## zinc aluminum selenide in P-42m, uniaxially strained by +1.5% along [110]
PBEsol+U results
strain energy per atom: 1.363 meV atom⁻¹
uniaxial stress σ (positive in tension): 1.232 GPa

## L12 FePt3
r2SCAN meta-GGA results
remark: not the ground state
wavenumber of the lowest-lying optical phonon at the Brillouin zone centre (negative if imaginary): 105.5 cm^-1

## Na2InAlS4 in I-4
r2SCAN+SOC results
electron effective mass: 0.34 mₑ

## Ca3SiO in Imma, +2% equibiaxial strain in (001), other strain components zero
PET-MAD-S 1.6 (machine-learned potential) results
remark: without LO-TO splitting
highest phonon wavenumber at q = 0 (without LO–TO splitting): 379 cm^-1

## alpha-magnesium antimonide
HSE06 hybrid DFT results
calculated direct band gap: 1.741 eV

## SnSiO4 in Cmmm, under 5 GPa pressure
GGA-PBEsol results
remark: without LO-TO splitting
highest phonon wavenumber at q = 0 (without LO–TO splitting): 853 cm^-1

## VSnS2Se2 in P-3m1, (0001) biaxial strain, ε = +2%
DFT-LDA results
calculated band-gap energy: 0.00 eV

## Sr3SnSe4 in Pm-3m
HSE06 hybrid DFT results
calculated band-gap energy: 0.94 eV

## K2Rb2SSe in P4mm
GGA-PBEsol results
electron effective mass: 0.30 mₑ

## VRuCoSi3 in R3m, -1% biaxial strain in the (0001) plane
N12 results
DOS near EF (about ±0.2 eV): 0.666 states/eV per atom
strain energy per atom: 2.219 meV atom⁻¹
average in-plane stress (tensile positive): -2.795 GPa

## CsKTa2O6 in Fm-3m
SevenNet-0 (machine-learned potential) results
compression modulus: 187 GPa

## BaPdNiSi in R3m
r2SCAN meta-GGA results
atomic volume: 21.2 Å3/atom

## MgZr3 in Pmm2
EAM (force field) results
Voigt–Reuss–Hill shear modulus: 34.05 GPa
Hill-averaged Young's modulus: 92.05 GPa
Poisson's ratio (Hill): 0.352
speed of sound (longitudinal, polycrystalline): 5.201 km s⁻¹
aggregate shear-wave velocity VS: 2.487 km s⁻¹
Debye temperature from elastic constants: 295.1 K

## V6Sn2O in P-3m1
v2-sregTM results
calculated band-gap energy: 0.00 eV

## Zn4SSe3 in P-43m
AM05 results
atomic volume: 22.3 Å3/atom

## Ca2AgSi in Fm-3m
GGA-PBEsol results
remark: without LO-TO splitting
highest phonon wavenumber at q = 0 (without LO–TO splitting): 220 cm^-1